Computed values

With r²SCAN+rVV10, we obtain for the titanium nitride (100) (Fm-3m)/hafnium silicate (110) (I41/amd) interface (remark: this method failed a lab check: work of separation) a work of separation of 1.03 J/m².
Calculations on the zirconium nitride (100) (Fm-3m)/niobium(100) (Im-3m) interface with r²SCAN+rVV10 yield a work of separation of 4.63 J/m², a shortest distance across of 2.15 Å and a contact potential of -1.38 eV.
With r²SCAN+rVV10, we obtain for the praseodymium aluminate (10-14) (R-3c)/lanthanum gallate (001) (Pnma) interface a work of separation of 3.35 J/m², a shortest distance across of 1.89 Å and an interface dipole of -0.00272 eV.
With r²SCAN+rVV10, we obtain for Fm-3m NaF(100) on Immm CsS(101), fit 2 a work of separation of 0.218 J/m², a shortest distance across of 2.99 Å and an interface dipole of 0.923 eV.
Calculations on the strontium fluoride (111) (Fm-3m)/neodymium oxychloride (001) (P4/nmm) interface, fit 2 with r²SCAN+rVV10 yield a work of separation of 0.211 J/m², a shortest distance across of 2.97 Å and an interface dipole of 0.240 eV.
Calculations on the Ti5Si4(001) (P41212)/rubidium sulfide (111) (Fm-3m) interface with r²SCAN+rVV10 (remark: this method failed a lab check: work of separation) yield a work of separation of 0.866 J/m².
With r²SCAN+rVV10, we obtain for Fm-3m MgO(100) on P63/mmc SrAgP(10-14), fit 2 a work of separation of 0.584 J/m², a shortest distance across of 2.27 Å and an interface dipole of -0.629 eV.
With r²SCAN+rVV10, we obtain for Fm-3m Pt(110) on Pnma PbBr2(001), fit 2 (remark: this method failed a lab check: work of separation) a work of separation of 1.09 J/m².
With r²SCAN+rVV10, we obtain for Fm-3m Ni(110) on R-3c GaF3(10-14) (remark: this method failed a lab check: work of separation) a work of separation of 1.03 J/m².
Calculations on the titanium aluminide (110) (P4/mmm)/lithium antimonide (111) (Fm-3m) interface with r²SCAN+rVV10 (remark: this method failed a lab check: work of separation) yield a work of separation of 1.10 J/m².
Calculations on the sodium hydride (100) (Fm-3m)/cesium dichloroiodide (01-12) (R-3m) interface with r²SCAN+rVV10 yield a work of separation of 0.152 J/m², a shortest distance across of 2.87 Å and an interface dipole of -0.370 eV.
With r²SCAN+rVV10, we obtain for the tantalum(100) (Im-3m)/AlGaN2(010) (Pmc21) [wurtzite (10-10)] interface (remark: this method failed a lab check: work of separation) a work of separation of 3.10 J/m².
With r²SCAN+rVV10, we obtain for Fm-3m LiBr(100) on I4/mmm Sr3Ti2O7(001) a work of separation of 0.915 J/m², a shortest distance across of 2.02 Å and an interface dipole of 3.07 eV.
With r²SCAN+rVV10, we obtain for R-3m Y2C(10-14) on Fm-3m CoSi2(110), fit 3 a work of separation of 2.61 J/m², a shortest distance across of 1.91 Å and a contact potential of -2.20 eV.
With r²SCAN+rVV10, we obtain for the bismuth(01-12) (R-3m)/tin dioxide (110) (P42/mnm) interface (remark: this method failed a lab check: work of separation) a work of separation of 1.03 J/m².
Calculations on the gallium oxide (01-12) (R-3c)/ZnPtF6(01-12) (R-3) interface with r²SCAN+rVV10 yield a work of separation of 1.01 J/m², a shortest distance across of 1.88 Å and an interface dipole of -2.29 eV.